Calculated properties

According to r2SCAN, an O atom (bonded to 2 In and 2 Zn; 2.54 Å from the defect) at an O vacancy (charge 0; the missing O was bonded to 2 In, 1 Ga and 1 Zn; nearest metals Ga at 1.5 Å, Zn at 2.2 Å, In at 2.3 Å, In at 2.8 Å and Ga at 3.3 Å) in amorphous InGaZnO4 cooled from the melt at 270 K/ps (remark: such values missed their lab check; a learned potential made the glass) has a ¹⁷O quadrupole coupling constant (C_Q) of 4.86 MHz and a quadrupolar asymmetry parameter ηQ of 0.75.
According to r2SCAN + Boltzmann transport, hcp-Ru(11-20) slab with one Ti atom adsorbed per supercell (80 Å² surface cell) (remark: this method missed its lab check) has a surface diffuseness 1 − p (0 = fully specular) of 0.717, a surface-scattering contribution to the resistivity–thickness product per surface, thick-film limit, averaged over current directions of 5.52 μΩ cm nm, an excess resistivity × film thickness per surface, thick-film limit, for current flow along [0001] of 3.04 μΩ cm nm, an excess resistivity × film thickness per surface, thick-film limit, for current flow along [1-100] of 8.01 μΩ cm nm, a diffuse scattering cross-section per defect, σ_diff of 7.1 Å² and a resistivity-thickness product increment from surface defects, per unit areal density (1 nm⁻²), referenced to the clean surface of 0.55 μΩ cm nm.
At the r2SCAN+rVV10 level, the reaction O(surface) + 2 HF(g) → 2 F(surface) + H2O(g) on rearranged form of fluorinated β-Ga2O3(010), with terminal F and bridging F, after replacing 0.7 O per nm² by 2 F each (1.37 nm² cell) (remark: not checked against measurements) shows an avg. reaction energy, zero to current coverage of -0.86 eV.
According to DD-r2SCAN, diffusion of In-site Ge via In vacancies in zinc blende InP (space group F-43m) (path: the lowest for long-range travel, charge -2) (remark: the same calculation in r2SCAN missed its lab check) has a lowest principal component of the activation elastic dipole tensor, transition state minus the orientation average of the ground state (positive if the crystal expands) of -3.8 eV, a second-largest eigenvalue of the migration dipole tensor P_sad − ⟨Pgs⟩, ground state averaged over its orientations, positive sign for dilation of -2.4 eV and a maximum eigenvalue of the elastic dipole difference P_saddle − ⟨Pgs⟩, with ⟨ ⟩ the average over orientations (positive = expansive) of 5.2 eV.
According to r2SCAN+rVV10, Y-doped zinc-blende Al0.75Sc0.25N (4.17% of cations replaced) (stress-free, one quasi-random Al34Sc12Y2N48 cell) has an effective coordination number of Al of 4.0, an average length of bonds to Al of 1.911 Å, an effective coordination number of Sc of 4.0, an average length of bonds to Sc of 2.070 Å, an effective coordination number of Y of 4.0 and an average length of bonds to Y of 2.193 Å.
At the r2SCAN level, diffusion of interstitial S in intermetallic NiAl (space group Pm-3m) (remark: not checked against measurements; the small cell strains the saddle, raising its energy) shows a classical energy barrier to three-dimensional migration (no ZPE) of 0.41 eV and a 3D migration energy barrier Em with zero-point correction of 0.40 eV.
According to r2SCAN+rVV10, B-substituted wurtzite AlN (25% of all cation sites) with neighboring c-plane cation layers filled one by one (stress-free, Al36B12N48 cell, uniform polarization reversal through the layered hexagonal structure) has a V/N_cation at the transition state of 18.84 Å3, a transition-state c/a ratio of 1.246 and a calculated band gap (at the transition state) of 3.47 eV.
At the RPBE on rescaled PBEsol geometries level, the (5 -1 1) face of TiN (titanium nitride) (space group Fm-3m) (unreconstructed, vicinal to (100), second lowest-energy edge termination in PBEsol at midway chemical potentials, whose least coordinated atom is Ti with 3 neighbours, with 0.5 fewer N atoms per period than the crystal and its terraces would have) (remark: not checked against measurements) shows a surface energy σ (chemical potentials midway between the pure elements' limits) of 1.81 J/m².
At the LDA level, vacancy-compensated Ca-doped Pca2₁ ZrO2, Ca on 3.12% of cation sites and vacancies on 1.56% of O sites (clamped to the polar phase's (111) plane at +3% biaxial strain, in its own lowest orientation, one quasi-random Zr31CaO63 cell) (remark: not checked against measurements) shows a shortest edge length of the pseudo-cubic unit cell of 5.084 Å, an intermediate pseudocubic lattice constant of 5.092 Å and a longest pseudocubic lattice parameter of 5.264 Å.
At the optB88-vdW//r2SCAN+rVV10 level, the reaction [C2H3O2]* + Ru(tmm)(CO)3 → [C2H3O2]Ru(tmm)(CO)2* + CO (Ru(tmm)(CO)3 = tricarbonyl(trimethylenemethane)ruthenium) at a full inhibitor layer of acetic acid (bound by AcOH + OH* → C2H3O2* + H2O; 4.1 per nm²) on a-TiO2 (4.1 OH/nm²) (1.46 nm² cell) (remark: not checked against measurements; one patch of a glass that a learned potential made) shows an energy of the adsorbed products relative to the separated reactants of 0.50 eV and an overall energy change of reaction from isolated reactants to isolated products of 0.83 eV.
At the r2SCAN-D4/SMD//B3LYP-D4 with no outer waters level, the aqueous conversion of [In(C3H3NS)(H2O)5]³⁺ (octahedral, singlet, ligand bound by 1 ring N) to [In(C3H3NS)(H2O)6]³⁺ (pentagonal bipyramidal, singlet, ligand bound by 1 ring N) (balanced by liquid water; ligand, in any protonation state: thiazole) (remark: not checked against measurements) shows a standard Gibbs free energy change at 25 °C of 13.7 kJ/mol.
At the r2SCAN level, a N interstitial defect in wurtzite ZnO (charge +1, Cs symmetry, atom: the defect's N, with 1 O and 2 Zn as neighbours) shows a largest principal self-force constant with all other atoms frozen of 56.5 eV/Å², an on-site force constant along the intermediate principal axis (all other atoms fixed) of 9.97 eV/Å² and an on-site IFC (softest axis, other atoms fixed) of 1.89 eV/Å².
At the optB88-vdW//rev-vdW-DF2 level, the formation of HCl* and Al* from AlCl* and H* on W(110) (remark: the same calculation in rev-vdW-DF2 missed its lab check) shows an activation energy relative to the separately adsorbed reactants of 2.29 eV.
According to ωB97M-V/SMD//B3LYP-D4 with 12 explicit outer waters plus a DLPNO-CCSD(T) correction found without them, the aqueous-phase deprotonation reaction [Zn(C2H3N3)(H2O)5]²⁺ → [Zn(C2H2N3)(H2O)5]⁺ + H⁺ (ligand, in any protonation state: 1,2,4-triazole) (remark: the same calculation in ωB97M-V/SMD missed its lab check; the method's mean absolute error on like measurements is 1.9 log units) has an acid dissociation exponent at 25 °C of 8.4.
According to r2SCAN, P at the Σ9 (114)[1-10] symmetric tilt grain boundary in fcc Rh (one solute atom per 1.23 nm²) (remark: not checked against measurements; the host has moments that may be an artifact; the fracture surfaces are metastable) has a FS segregation energy with the solute in its most stable site on either fracture surface, substitutional site in bulk Rh as zero (negative = bound) of -2.62 eV.
According to HSE06-D3//r2SCAN+rVV10, ZrCl4 on an unpassivated Si(100) wafer surface, p(2×2) with buckled dimers (coverage 0.85 per nm², intact) (remark: the same calculation in r2SCAN+rVV10 missed its lab check; partly dissociated, with a bond stretched by over 18%; at best metastable, as a reacted form is lower in r2SCAN+rVV10) has an Ead (negative values indicate attraction to the surface) of -1.94 eV.
According to PBE0-D3(BJ), the gas-phase reaction SnCl3(OiPr) → SnCl2(OiPr) + Cl has a bond dissociation enthalpy at 298 K of 344.9 kJ/mol and a molar reaction entropy Δ_rS_m at 298 K and 1 bar of 142 J/(mol K).
At the r2SCAN level, C-site N neighboring C on the Si site in 4H-SiC (4H polytype, charge +1, on the Si site with 4 C at 1.88 to 1.89 Å and the C site with 4 Si at 1.88 to 1.90 Å) (remark: such values missed their lab check; the frozen core may make Si's shifts 10 to 20% too large) shows an initial-state Si 2p core-level shift (CLS) in binding energy vs. pristine bulk, mean over 3 atoms 2.4 Å from the defect centre of 0.54 eV, an initial-state Si 2p ΔBE referenced to the defect-free host (1 atom, distance to defect center 3.1 Å, algebraic minimum over 2 nonequivalent sites at that distance) of 0.51 eV, a mean Si 2p BE shift vs. defect-free bulk in the initial-state approximation (2 atoms 3.1 Å from the defect centre, higher-valued of 2 groups at this distance) of 0.57 eV and an initial-state Si 2p core-level shift (CLS) in binding energy vs. pristine bulk, mean over 3 atoms 3.8 Å from the defect centre of 0.56 eV.
According to scalar-relativistic MP2, a two-atom system of uncharged Br and Ag in free space (lowest electronic state found, relative to the separate atoms) (remark: not checked against measurements) has a V(r = 0.45 Å) of 3369.2 eV, a V(r = 0.5 Å) of 2406.3 eV, a V(r = 0.6 Å) of 1333.6 eV, a V(r = 0.7 Å) of 799.0 eV, a V(r = 0.8 Å) of 490.9 eV and a V(r = 0.9 Å) of 299.3 eV.
At the r2SCAN+rVV10 level, the reaction Cu* + 2 HCl(g) + 2 N2H4(g) → CuCl2(N2H4)2(g) + H2(g) at the added Cu atom (originally bonded to 3 Cu) on Cu(111) with an adatom (1.37 nm² cell) (remark: not checked against measurements) shows an energy change of the overall reaction per etched atom of -2.17 eV.
At the optB88-vdW//rev-vdW-DF2 level, SiBrI* dissociation to SiBr* + I* over the hexagonal MoSi2(10-11) surface with Si termination (remark: the same calculation in rev-vdW-DF2 missed its lab check; the surface itself rearranges; the saddle has no imaginary mode on a rigid slab; the barrier may be too low, as DFT didn't follow the whole path) shows an Ea from the adsorbed reactant of 0.37 eV.
At the HSE06 level, Si_B–V_N complex in free-standing monolayer h-BN (remark: such values missed their lab check) shows a (+/2+) CTL above the VBM of -1.12 eV, an absolute (+2/+1) transition level (vacuum level = 0) of -7.69 eV, a (0/+) CTL above the VBM of 1.04 eV, an absolute (+1/0) transition level (vacuum level = 0) of -5.53 eV, a (-/0) CTL above the VBM of 4.87 eV and an absolute (0/-1) transition level (vacuum level = 0) of -1.70 eV.
According to optB88-vdW//rev-vdW-DF2, the reaction CHCHC* → C2H2* + C* on Ni/Si-terminated NiSi(010) (axes b < a < c) (remark: the same calculation in rev-vdW-DF2 missed its lab check; the barrier may be too low, as DFT didn't follow the whole path) has an Ea from the adsorbed reactant of 1.33 eV.
According to rev-vdW-DF2, adsorbed CH3NCH2 on Ir(111) has a vibrational zero-point energy change accompanying adsorption of 0.07 eV, a net Bader charge of the adsorbate of -0.27 e, a ΔWF on adsorption, 1.03 nm² per adsorbate of -0.82 eV and a highest harmonic wavenumber of the adsorbate of 2988 1/cm.
According to r2SCAN+rVV10, Fe (single atom) / pristine free-standing graphene (remark: not checked against measurements; assumes that the spin changes freely) has a ΔE‡ for passage through the sheet, relative to the landing site of 7.34 eV.
At the HISS level, a substitutional chlorine impurity (Cl_O) in an amorphous oxide of In and Ga in the atomic ratio 2:1 (at an O site originally bonded to Ga at 1.85 Å, In at 2.07 Å, In at 2.11 Å) (remark: a learned potential made the glass; not checked against measurements; one site in one model; may include the glass's own relaxation) shows a (-/+) CTL below the CBM of -1.24 eV.
At the harmonic transition-state theory on optB88-vdW//rev-vdW-DF2 level, the reaction Al(Me-amd)(CH3)* → Al(CH3)* + Me-amd* on Al/Rh-terminated RhAl(110) (Me-amd: N,N'-dimethylacetamidinate) (remark: the same calculation in rev-vdW-DF2 missed its lab check on barriers) shows a log10 of the rate constant of the forward reaction in s⁻¹ at 200 °C of 7.5, a log10 of the rate constant of the forward reaction in s⁻¹ at 300 °C of 8.2, a log10 of the rate constant of the forward reaction in s⁻¹ at 400 °C of 8.6 and a log10 of the reverse rate constant in s⁻¹ at 300 °C, per site at unit coverages of 10.1.
At the CCSD(T)//ωB97X-D3(BJ) level, the electron-attachment-induced cleavage of vapor-phase C2H5 into neutral C2H4 and the atomic hydrogen anion (parent molecule: ethyl radical) (remark: not checked against measurements) shows an Eth (thermochemical, 0 K) of 0.77 eV.
According to LAK on r2SCAN geometries, an In atom (bonded to 6 O; to 5 O without the defect; 3.40 Å from the defect) at an O vacancy holding two H (charge 0; as two H on metals; the missing O was bonded to 1 In, 1 Ga and 2 Zn; nearest metals Ga at 1.9 Å, Zn at 2.1 Å, Zn at 2.1 Å, In at 2.4 Å and Zn at 3.3 Å) in amorphous In-Ga-Zn-O (In:Ga:Zn = 2:1:3) (remark: such values missed their lab check, which had only other elements; a learned potential made the glass) has a ¹¹⁵In nuclear quadrupole coupling constant (C_Q) of 396 MHz.
At the r2SCAN+rVV10//PBE0-D3(BJ) level, the gas-phase reaction Si(CH3)3(OC(CH3)(CHC(CH3)(O))) → Si(CH3)3(OH) + CH3C(O)CHCCH2 (remark: the same calculation in ωB97M-V missed its lab check on main-group barriers) shows an Eyring activation enthalpy at 298 K (single step) of 292.4 kJ/mol.
According to HSE06 (partly with r2SCAN force constants) + T-matrix and Boltzmann transport, Br on N's site in wurtzite AlN (space group P63mc) (charge +2, no free-carrier scattering, 1e20 defects/cm³) (remark: the same calculation in r2SCAN missed its lab check on dopants that give free carriers; the defect's scattering is probably a little low) has a lattice thermal conductivity perpendicular to the c axis at 300 K of 125 W m⁻¹ K⁻¹ and a c-axis lattice thermal conductivity κL at 300 K of 124 W m⁻¹ K⁻¹.
At the r2SCAN+rVV10 level, the band of the skeletal bend at CH bonded to two C and Ru (mixed with the antisymmetric Ru-C stretch of CH bonded to two C and Ru; one mode per cell) at the reacting site after the step O-H* + Ru(EtCp)(dmpd) → O-Ru(EtCp)* + Hdmpd (dmpd = 2,4-dimethylpentadienyl) on α-cristobalite SiO2(101) with 4.9 single silanols per nm² (1.6 nm² cell) (remark: not checked against measurements; the product may have lower forms) shows an absolute IR intensity A per cell (E-field perpendicular to the surface) of 2.1 km/mol.